[r2SCAN ΔSCF on r2SCAN+rVV10 geometries] TiO₂(101) (anatase, clean surface), F atom (in C4F6; bonded to C; F-C 1.30 Å) of reacted hexafluorobutadiene (rearranged), surface coverage 0.86 nm⁻² (remark: not checked against measurements; other products may be lower): F 1s binding energy shift with respect to the F–C (1.35 Å) F of the free C₄F₆ molecule = 0.67 eV, initial-state part of the F 1s shift (relative to F bonded to C in gaseous C4F6, F-C 1.35 Å) = 1.59 eV, final-state (screening) part of the F 1s shift (relative to F bonded to C in gaseous C4F6, F-C 1.35 Å) = -0.92 eV